Simulation summary

bare Cu(111), surface Cu atom (bonded to 9 Cu, and to N of the adsorbate; 0.2 Å above the adsorbate-free surface's top heavy atom) beside reacted (3-dimethylaminopropyl)dimethylindium (split into C6H15InN (on Cu) and CH3 (on Cu)), coverage 1.14 per nm²
functional: RPBE ΔSCF on r²SCAN+rVV10 geometries
remark: its lab check passed, but had no case like this; other products may be lower
Cu 2p3/2 binding energy (referenced to the Fermi level, calibrated to one measured line): 932.43 eV
binding energy offset of the copper 2p3/2 photoemission peak from the substrate's own peak: -0.38 eV